We ran r2SCAN on a neutral O vacancy (3-fold site) in H8CdCuO4Cl4 (P-1) (36-atom cell) and found that its total spin moment ms of the cell is 2 μ_B and its max. atomic spin moment ms is 0.637 μ_B.
When a neutral missing indium atom in CsK2InCl6 (R3) (40-atom supercell) is calculated with r2SCAN, the total spin moment ms of the cell is 3 μ_B and the max. atomic spin moment ms is 0.456 μ_B.
When germanium at the phosphorus position (site 1 of 3) in AlB4P3As2 (R3m) (site fraction 1/12) is calculated with PBEsol (remark: doubtful: the moment doesn't fit the electron count, so bands are partly filled on this k-mesh), the total spin moment ms of the cell is 0.540 μ_B and the max. atomic spin moment ms is 0.035 μ_B.
We ran r2SCAN on Hf substituting for V in NbVO5 (Pnma) (1 in 4) (remark: doubtful) and found that its total spin moment ms of the cell is 1 μ_B.
When a neutral oxygen self-interstitial in ZnB2CrO6 (R-3) (40-atom supercell) is calculated with r²SCAN+rVV10, the total spin moment ms of the cell is 8 μ_B and the max. atomic spin moment ms is 1.910 μ_B.
We ran PBEsol on a neutral missing phosphorus atom (site 3 of 6) in Al7P6As (R3m) (56-atom supercell) (remark: doubtful: the moment doesn't fit the electron count, so bands are partly filled on this k-mesh) and found that its total spin moment ms of the cell is 0.778 μ_B and its max. atomic spin moment ms is 0.065 μ_B.
When a neutral Sn vacancy (site 2 of 3) in SnGe (P-6m2) (36-atom cell) is calculated with r2SCAN (remark: doubtful: the moment doesn't fit the electron count, so bands are partly filled on this k-mesh), the total spin moment ms of the cell is 0.726 μ_B and the max. atomic spin moment ms is 0.151 μ_B.
When a neutral missing chlorine atom in RbBrCl2 (R-3m) (48-atom supercell) is calculated with PBEsol+SOC, the total spin moment ms of the cell is 0.994 μ_B, the max. atomic spin moment ms is 0.396 μ_B and the largest magnitude of the atomic orbital moment μL is 0.006 μ_B.
When a neutral missing gallium atom (site 2 of 3) in InGa3Te3S (P3m1) (32-atom supercell) is calculated with LDA (remark: doubtful), the total spin moment ms of the cell is 0.000 μ_B and the max. atomic spin moment ms is 0.000 μ_B.
We ran r²SCAN+rVV10 on a neutral missing copper atom in SrCuF4 (I4/mcm) (24-atom supercell) and found that its total spin moment ms of the cell is 3 μ_B and its max. atomic spin moment ms is 1.228 μ_B.
We ran mBEEF on Bi substituting for Te in K2TeBr4I2 (I4/m) (1 in 4) (remark: doubtful: the moment doesn't fit the electron count, so bands are partly filled on this k-mesh) and found that its total spin moment ms of the cell is 0.751 μ_B and its max. atomic spin moment ms is 0.113 μ_B.
When a neutral Cd vacancy (site 2 of 3) in MgCd5Te6 (P-4m2) (24-atom cell) is calculated with r²SCAN+D3(BJ) (remark: doubtful), the total spin moment ms of the cell is 0.145 μ_B and the max. atomic spin moment ms is 0.071 μ_B.
When hafnium at the molybdenum position (site 1 of 2) in β-magnesium molybdate (site fraction 1/4) is calculated with PBEsol, the total spin moment ms of the cell is 2 μ_B and the max. atomic spin moment ms is 0.496 μ_B.
We ran r²SCAN+rVV10 on lead at the nickel position in B2 NiMn (site fraction 1/16) (remark: doubtful) and found that its total spin moment ms of the cell is 75.85 μ_B.
We ran r2SCAN on a neutral missing fluorine atom in LuF3 (lutetium trifluoride) (Pm-3m) (32-atom supercell) and found that its total spin moment ms of the cell is 1 μ_B.
We ran HSE03 on niobium at the copper position in eta-carbide-type Ti4Cu2O (site fraction 1/8) and found that its total spin moment ms of the cell is 7.116 μ_B and its max. atomic spin moment ms is 0.545 μ_B.
We ran rev-vdW-DF2 on gold at the manganese position in CdMnBr4 (R-3m) (site fraction 1/4) (remark: doubtful: the moment doesn't fit the electron count, so bands are partly filled on this k-mesh) and found that its total spin moment ms of the cell is 14.96 μ_B and its max. atomic spin moment ms is 4.402 μ_B.
When a neutral Ga vacancy (site 4 of 4) in Ga3As2Sb (R3) (24-atom cell) is calculated with optB88-vdW (remark: doubtful: the moment doesn't fit the electron count, so bands are partly filled on this k-mesh), the total spin moment ms of the cell is 1.179 μ_B and the max. atomic spin moment ms is 0.103 μ_B.
We ran PBEsol on cadmium at the aluminum position in Rh2O3(II)-type aluminum oxide (site fraction 1/16) and found that its total spin moment ms of the cell is 1 μ_B and its max. atomic spin moment ms is 0.175 μ_B.
When bismuth at the germanium position in a sheet of Ge2AlTaO6 (site fraction 1/6) is calculated with TASK, the total spin moment ms of the cell is 1 μ_B and the max. atomic spin moment ms is 0.338 μ_B.
When chlorine at the sulfur position in Cu2GaAlS2Se2 (C2) (25% Cl-doped) is calculated with PBEsol (remark: doubtful: the moment doesn't fit the electron count, so bands are partly filled on this k-mesh), the total spin moment ms of the cell is 0.667 μ_B and the max. atomic spin moment ms is 0.148 μ_B.
When a neutral lithium interstitial in CsSnF2Br (Cm) (35-atom supercell) is calculated with r2SCAN, the total spin moment ms of the cell is 1 μ_B and the max. atomic spin moment ms is 0.343 μ_B.
We ran r²SCAN+D4 on a neutral missing bismuth atom in K4CdBi2 (R-3m) (28-atom supercell) (remark: doubtful) and found that its total spin moment ms of the cell is 0.129 μ_B and its max. atomic spin moment ms is 0.004 μ_B.
We ran HSE06+D3(BJ) on cadmium at the bismuth position (next to 3 Bi) in Bi3Te2S (P-3m1) (site fraction 1/18) (remark: doubtful) and found that its total spin moment ms of the cell is 0.000 μ_B and its max. atomic spin moment ms is 0.000 μ_B.